r2SCAN+rVV10//rev-vdW-DF2 gives atomic Ni on NiSi₂(111), Si termination, precovered by 15.6 Si per nm² (cell cross-section 1.15 nm^2) (remark: the same calculation in rev-vdW-DF2 missed its lab check on clean surfaces) a formation energy (against Ni(s)) of -0.10 eV and a change in adsorption energy from the clean surface (positive if weaker) of 0.18 eV.
DD-r2SCAN predicts that an interstitial hydrogen atom neighboring a gallium substitutional on aluminum in sapphire (alumina) (net magnetization 1 μB (q = 0), 0 μB (q = -1)) (remark: one charge is never the lowest (negative U); such values missed their lab check) has an emission width at 0 K (electron capture at charge 0) of 0.83 eV and an emission width at 0 K (hole capture at charge -1) of 0.80 eV.
GGA-PBEsol gives polar o-ZrO₂ with 3.12% of the cations replaced by Be and 1.56% of the O sites left vacant as compensation (Zr₃₁BeO₆₃ SQS supercell, one configuration, matched to the polar phase's (001) plane at +2% biaxial strain, own lowest-energy orientation) (remark: not checked against measurements) a shortest edge of the pseudocubic cell of 4.998 Å, a middle edge of the pseudocubic cell of 5.170 Å and a longest edge of the pseudocubic cell of 5.358 Å.
r2SCAN on rescaled PBEsol geometries gives a substrate-free layer, 1.13 nm thick, parallel to the (111) plane of platinum (#225) (5-atomic-layer slab, ordered O adsorption on the top side at a coverage of 7.5 × 10¹⁴ atoms/cm², conduction along [1-21] at 300 K) (remark: not checked against measurements) a ballistic conductance per width (Fermi level shifted by -0.2 eV) of 19.0 G₀/nm, a ballistic conductance per width (Fermi level shifted by -0.1 eV) of 18.8 G₀/nm, a ballistic conductance per width (Fermi level shifted by +0.1 eV) of 15.7 G₀/nm and a ballistic conductance per width (Fermi level shifted by +0.2 eV) of 14.7 G₀/nm.
HISS gives an O vacancy near the interface of Al2O3 on Ge(001) (6.0 Å into the amorphous Al2O3 from interface 2, the lower (001) face of Ge against Al2O3, at a site bonded to 3 Al, Fermi level at the VBM of Ge, against O2 molecules) (remark: one site in one model; includes a wider rearrangement of the stack; not converged with the cell's size; a lower structure may be missing; not checked against measurements) a formation energy (charge +2) of 4.06 eV.
optB88-vdW gives zirconium disulfide (#164) (1T polytype, shearing of (0001) planes in the [2-1-10] direction, other stresses allowed to relax) (remark: the same calculation in r2SCAN+rVV10 missed its lab check; the indices depend on the axes' setting, which may be turned 180° about c from the usual one) an ideal shear strength (first peak of the true stress) of 0.51 GPa.
HSE gives Al on Hf's site next to Ta on Hf's site in HfZrO4 (Pc) (an ordered alloy, in its lowest form at each charge) (remark: not checked against measurements) a relaxation volume (charge -1, Fermi level at the valence band top) of -3.7 Å³ and a relaxation volume (charge -1, Fermi level at the conduction band bottom) of -5.4 Å³.
RPBE on r2SCAN geometries predicts that the recoil ejection of F from the surface of initially bare cubic TaN(100), then modified (N replaced by 3 F: 2.6 per nm²) (0.77 nm² slab at 0 K, outermost F launched along the outward normal, 1 bond to substrate Ta) (remark: not checked against measurements) has a frozen-atom removal energy (to take neutral F far away with every atom frozen) of 5.76 eV.
PBEsol on rescaled r2SCAN geometries predicts that Br bound to the Zr vacancy in zirconium nitride (#225) (remark: not checked against measurements; the small cell strains the interstitial, raising its energy) has a log10 of the vacancies per host atom needed to trap half of the Br (100 °C) of -64.9, a log10 of the vacancies per host atom needed to trap half of the Br (400 °C) of -36.2 and a log10 of the vacancies per host atom needed to trap half of the Br (800 °C) of -22.9.
ωB97M-V//r2SCAN+rVV10 gives the ligand transfer O* + Hacnac → O-H* + acnac* (acnac = 4-iminopent-2-en-2-olate), which hands acnac to a top Ti atom (originally bonded to 5 O) on (110) face of rutile TiO₂ without adsorbates (1.15 nm^2 surface supercell) (remark: not checked against measurements; sensitive to the slab's thickness) an adsorption energy before reaction (negative if bound) of -2.19 eV and a reaction energy (from the separated reactants to the product) of -1.90 eV.
GGA-PBEsol gives sodium chloride (#225) (under [110] uniaxial tensile stress) a true tensile stress (at 15% tensile strain) of 3.92 GPa, a true tensile stress (at 17.5% tensile strain) of 4.31 GPa and a true tensile stress (at 20% tensile strain) of 4.65 GPa.
PBE0-D3(BJ)//ωB97X-D3(BJ) gives the gas-phase ligand exchange InCl3 + In(CH3)3 → In(CH3)Cl2 + In(CH3)2Cl (remark: not checked against measurements) a reaction enthalpy at 298 K of -64.0 kJ/mol.
r2SCAN+rVV10 gives an unsupported (110) slab of rutile TiO₂ (space group P42/mnm) containing 6 cation layers (2×1 cell, bare, 1 Sr and 1 V_O per 38 Å² cell with Sr substituted for Ti, dopants in the outermost cation layer) (remark: not checked against measurements; the k-mesh can miss a band edge) an ionisation energy (face near the dopants) of 6.49 eV, an ionisation energy (far face) of 7.64 eV, an electron affinity (face near the dopants) of 4.22 eV, an electron affinity (far face) of 5.37 eV and a computed band gap (counting any surface states) of 2.27 eV.
r²SCAN gives a carbon interstitial neighboring substitutional germanium in carbon (#227) (charge +1, C1 but nearly Cs symmetry, further mode above the host's phonon bands: the highest of 2, largest on a C with 4 C as neighbours) a harmonic wavenumber of 1406 cm-1.
RPBE//rev-vdW-DF2 gives Mo((CH3)3CNH)((CH3)3CN)N adsorbed on Mo/N-terminated β-Mo2N(001) (remark: the same calculation in rev-vdW-DF2 missed its lab check) a formation energy (against Mo(s), CH4(g), NH3(g) and H2(g)) of 7.00 eV.
PBEsol on r2SCAN geometries predicts that a tin substitutional on titanium in titanium disilicide (#63) (remark: not checked against measurements) has a solution energy (against bulk Sn and bulk Ti) of 6.13 eV.
rev-vdW-DF2 gives the band of the bend of OH bonded to two Zn (the lower in wavenumber of 2 such; one mode per cell) at the reacting site before the step O-SiH3* + H2O → O-SiH2(OH)* + H2 (earlier: SiH3(NiPr2) binds at O-H and loses NiPr2 as HNiPr2) on amorphous InGaZnO₄ surface with 6.9 OH groups per nm² (supercell cross-section 1.2 nm²) (remark: such values missed their lab check in r2SCAN+rVV10; one small patch, and a learned potential made the glass) a harmonic wavenumber of 704 cm-1.
transition-state theory on HSE06-D3(BJ)//r2SCAN+rVV10 with a CCSD(T) cluster correction predicts that the reaction GeH3SiH3(g) + H* → GeH3* + SiH4(g) (exchange with a surface group; the molecule's Ge atom gives one of its own H atoms to the leaving group, and takes the surface's) at a surface Ge atom next to Si on H-saturated Si(001)-(2×1) surface (slab area 2.36 nm² per cell) (remark: not checked against measurements) has a log10 of the rate of crossing the barrier in s⁻¹ (from the gas at 1 Torr, per free site, 400 °C) of -6.2, a log10 of the rate of crossing the barrier in s⁻¹ (from the gas at 1 Torr, per free site, 600 °C) of -4.0, a log10 of the rate of crossing the barrier in s⁻¹ (from the gas at 1 Torr, per free site, 800 °C) of -2.6, a log10 of the rate of crossing the barrier in s⁻¹ (from the gas at 1 Torr, per free site, 1000 °C) of -1.6, a log10 of the rate constant of crossing the barrier in s⁻¹ (from the adsorbed state, 400 °C) of 1.6 and a log10 of the rate constant of crossing the barrier in s⁻¹ (from the adsorbed state, 600 °C) of 4.3.
RPBE ΔSCF on r2SCAN+rVV10 geometries predicts that an S atom (bonded to 4 W of the surface) of reacted SOCl2 (split into S (on W), O (on W) and 2 × Cl (on W)) on bare W(110) slab (surface concentration Γ = 0.88 nm⁻²) (remark: not checked against measurements; other products may be lower) has a core-level S 2p3/2 binding-energy shift (relative to S bonded to O and 2 Cl in gaseous SOCl2, after adding the adsorbate-free surface's work function) of -7.39 eV.
rev-vdW-DF2 gives an ordered monolayer of the thiol C7H8S (R-SH → RS* + ½ H2, R = benzyl) on bare Al(111) (4.15 molecules per nm², 2 per cell) (remark: this kind of calculation missed its lab check) a monolayer thickness (from the uncoated surface's top atom to the molecules', not counting H) of 7.2 Å.
r²SCAN gives an O atom (bonded to 1 Ga and 3 Zn; 3.98 Å from the defect) at interstitial H (charge -1; as a hydroxyl; nearest metals Zn at 2.2 Å, Zn at 2.4 Å, Zn at 2.4 Å, Zn at 2.4 Å and Zn at 2.7 Å) in non-crystalline Ga-Zn oxide of metal composition Ga:Zn = 1:2 (remark: such values missed their lab check; a learned potential made the glass; metals trap two of the electrons, and in HSE06 such forms are almost never as stable as charge +1; includes a lasting rearrangement of the glass) a quadrupole coupling C_Q of ¹⁷O of -3.12 MHz and a field-gradient asymmetry η of 0.77.
RPBE gives N diffusion along the coincidence interface of Cu(111) with N-terminated WC-type TaN(0001) (4:3 surface unit cells, twist angle 30°, in-plane strain in TaN of -0.6% and -0.6%) (remark: the same calculation in r2SCAN missed its lab check; an idealized interface) a migration barrier of the interstitial N (along [-101]) of 0.91 eV and a migration barrier of the interstitial N (along [1-21]) of 0.91 eV.
G0W0@ωB97X-D3(BJ)//ωB97X-D3(BJ) predicts that gaseous AsH(CF3) (name: hydrido(trifluoromethyl)arsenic) (remark: not checked against measurements) has a binding energy of occupied level 13 (counted from the highest, with levels of like energy grouped) of 23.6 eV, a binding energy of occupied level 14 (counted from the highest, with levels of like energy grouped) of 38.2 eV and a binding energy of occupied level 15 (counted from the highest, with levels of like energy grouped) of 40.8 eV.
ωB97M-V/SMD//B3LYP-D4 gives the cleavage of the Si–O bond by HF in water for the Si(OSiH₃)F₂-OSiH₃ cluster model of SiO₂ (2 additional explicit H₂O, etchant at 1 mol L⁻¹, associative reaction path) (remark: this method missed its lab check) a Gibbs energy of the third transition state relative to the separated reactants (Si-O breaks, 25 °C) of 38.7 kJ/mol and a Gibbs energy of the product complex relative to the separated reactants (25 °C) of 28.4 kJ/mol.